Computed values

Compound & Symmetry & System & Method & Remark & Result \\
\hline
gaseous IrF6 & - & name: iridium hexafluoride & B2GP-PLYP-D3(BJ)//ωB97X-D3(BJ) & not checked against measurements; includes a large, rough spin-orbit shift & VEA 5.42 eV; EA_ad 5.73 eV; VDE of the anion 5.96 eV \\
HfZrO4 & Cmmm & Ge on Hf's site & HSE06 hybrid DFT & the carriers may be the host's own; a charge may not be stable; a further charge may be stable & max. stable charge state q 2 e \\
O-vacancy defect in low-density a-InGaZnO$_4$ (4.75 g cm⁻³) & - & 168-atom supercell, sample 8, E$_F$ at the CBM, referenced to ½O$_2$ & HSE06 hybrid DFT & a learned potential made the glass; not checked against measurements; corrected for the glass's own relaxation & min. E$_f$ over sites (charge state +2) 2.68 eV \\
CuAu-I Ga$_{0.5}$Al$_{0.5}$As & - & point defect Pt$_{\mathrm{Ga}}$, alloy with ordered site occupancies & DD-RSH-CAM & - & lowest stable charge state -2 e \\
surface reaction C$_2$H$_5$(a) → C$_2$H$_4$(a) + H(a) on the Al termination of θ-CuAl$_2$(001) in the presence of preadsorbed O (10.9 atoms per nm²) & - & lateral cell area: 1.46 nm² & harmonic transition-state theory on RPBE//rev-vdW-DF2 & the surface itself rearranges; an adsorbed state may be short-lived; the layer has a lower arrangement that the search missed; may include a further rebuilding of the surface & lg(k$_{fwd}$/s⁻¹) at 200 °C -2.9; lg(k$_{fwd}$/s⁻¹) at 300 °C -0.2; lg(k$_{fwd}$/s⁻¹) at 400 °C 1.8 \\
β-ZrF$_4$ (100) surface & - & reaction Zr* + F* + CH4(g) → Zr(CH3)* + HF(g) at a top Zr atom (originally bonded to 6 F), A = 1.54 nm² per surface cell & HSE06-D3(BJ)//r2SCAN+rVV10 & not checked against measurements & reaction energy of the ligand's uptake 2.26 eV \\
OH-terminated amorphous SiO$_2$ (4.1 OH nm⁻²) & - & reaction O-H* + Ru(PhEt)(Et-chd) → O-Ru(PhEt)(Et-chd·H)* (Ru(PhEt)(Et-chd) = (1-ethyl-1,4-cyclohexadiene)(ethylbenzene)ruthenium) at a full inhibitor layer of acetic acid (bound by AcOH + OH* → C2H3O2* + H2O; 3.4 per nm²), slab cell with a surface area of 1.45 nm² & rev-vdW-DF2//r2SCAN+rVV10 & not checked against measurements; a spectator ligand has slipped on or left its metal; an unconfirmed saddle; one patch of a glass that a learned potential made; the slab has a lower form & transition-state energy relative to the separated reactants 2.09 eV; ΔE‡ (from the adsorbed state) 2.79 eV; change in transition-state energy due to the inhibitor (inhibited − uninhibited, most favorable site on each) 2.73 eV \\
gas-phase reaction TiCl3(OtBu) → TiCl3 + OtBu & - & - & ωB97M-V//PBE0-D3(BJ) & not checked against measurements; unsure, as CCSD(T) disagrees & bond dissociation enthalpy at 298 K 386.7 kJ/mol; reaction Gibbs free energy at 298 K and 1 bar 336 kJ/mol; reaction Gibbs free energy at 500 K and 1 bar 299 kJ/mol; reaction Gibbs free energy at 700 K and 1 bar 262 kJ/mol \\
beta-Si$_3$N$_4$ & - & (Ge$_{\mathrm{Si}}$–C$_{\mathrm{Si}}$) defect complex, charge 0, Cs symmetry, local vibrational mode: the 2nd highest of 4, in a phonon gap & HSE06 at r2SCAN's lattice & its lab check passed, but had no case like this & harmonic frequency 829 cm⁻¹ \\
C & Fd-3m & N on C's site, charge +1, no free-carrier scattering, 1e20 defects/cm³ & r2SCAN + T-matrix and Boltzmann transport & this method missed its lab check on dopants that give free carriers & κ$_{lat}$(200 K) 4090 W m-1 K-1; κ$_{lat}$(400 K) 1250 W m-1 K-1; κ$_{lat}$(600 K) 819 W m-1 K-1 \\
indium gallium oxide (amorphous, 1 In per 5 Ga) & - & O atom (bonded to 4 Ga; to 3 Ga without the defect; 3.11 Å from the defect) at an O vacancy holding one H (charge -1; as H on metal; the missing O was bonded to 3 Ga; nearest metals Ga at 2.1 Å, Ga at 2.2 Å, Ga at 2.3 Å, Ga at 3.1 Å and Ga at 3.7 Å) & r2SCAN meta-GGA & not checked against measurements; a learned potential made the glass; metals trap two of the electrons, and in HSE06 such forms are almost never as stable as charge +1; includes a lasting rearrangement of the glass; without the cell's charged background, about 0.2 eV higher per unit of positive charge; with the core hole its sign may differ & O 1s BE shift (initial state only) vs. mean O BE of the defect-free film -0.33 eV; initial-state ΔBE(O 1s) vs. the same atom without the defect -0.04 eV \\
gas-phase HfCl$_4$⁺ production via e⁻ + HfCl$_4$(OH$_2$) → HfCl$_4$⁺ + H$_2$O + 2e⁻ & - & - & ωB97M-V//ωB97X-D3(BJ) & not checked against measurements & thermochemical threshold at 0 K 12.06 eV \\
Al$_2$O$_3$ & R-3c, No. 167 & corundum structure, uniaxial tension along [10-10], all other stress components relaxed & r2SCAN meta-GGA & - & volume change at 10.8% tensile strain 6.0 %; volume change at 12.5% tensile strain 7.0 % \\
AlRu & Pm-3m, No. 221 & Sc_Al at the (110) APB, shift vector 1/2[1-11], laterally offset from the ideal fault structure & PBEsol on r2SCAN geometries & not checked against measurements & ΔE$_{seg}$ (site adjacent to the fault plane, nearest position, negative = segregation favored) -0.322 eV \\
indium zinc oxide (amorphous, 1 In per 1 Zn) & - & O atom (bonded to 3 In and 1 Zn at 2.11 to 2.27 Å), quenched structure 3, no defects & HSE06 on r2SCAN geometries & such values missed their lab check; a learned potential made the glass & ¹⁷O quadrupole coupling C_Q (eQV_zz/h) -2.91 MHz \\
Al in place of Hf paired with a vacancy of O at the 180° domain wall on (010) in polar orthorhombic (Pca21) Hf0.5Zr0.5O2 & - & with the tetragonal pattern kept and the polar layers in register, cations ordered in planes that alternate along c, charge +1, defect at (0, 0, 0) and (-0.25, -0.25, 0.25) of the non-polar parent's cell, 3-fold O site, one defect per 53 Å² of wall & r2SCAN on r2SCAN+rVV10 geometries & not checked against measurements; the wall slides freely from some places; uncorrected for its images' field, which can attract the wall & trapping energy of the defect at the domain wall, positive if attractive 1.083 eV \\